[HSE06] AgNa₂LaI₆ in #146: theoretical VBM–CBM gap = 3.7 eV